Computed values

Calculations on substitutional W on the Hf site in monoclinic HfO2 (overall spin moment 2 μB when the defect charge is -2, 1 μB when it is -3, metastable arrangement when it is -2) with HISS (remark: one charge is never the lowest (negative U); the same atoms are lower as another defect; one vibration describes it poorly; such values missed their lab check) yield a S_HR in charge state -2, from the geometry of charge state -3 of 51, an effective phonon energy ħΩ in charge state -2, along the -2/-3 configuration coordinate of 26 meV and an effective phonon energy ħΩ in charge state -3, along the -2/-3 configuration coordinate of 31 meV.
Calculations on P on O's site in α-quartz SiO2 (P3221) (net spin 0 μB at charge +3 and 1 μB at charge +2) with HSE (remark: it has rearranged away from the named sites; one charge is never the lowest (negative U); a lower electronic state was found; an unsure charge correction; one vibration describes it poorly; such values missed their lab check) yield a S_HR in charge state +3, from the geometry of charge state +2 of 41, an effective phonon energy ħΩ in charge state +3, along the +3/+2 configuration coordinate of 43 meV, a S_HR in charge state +2, from the geometry of charge state +3 of 110, an effective phonon energy ħΩ in charge state +2, along the +3/+2 configuration coordinate of 21 meV and a free-to-bound emission linewidth at 0 K (electron capture in charge state +3) of 0.59 eV.